We ran LDA on ZrNH (P4222) (remark: doubtful: it includes the strain energy of another functional's geometry) and found that its formation energy is -1.3 eV/atom.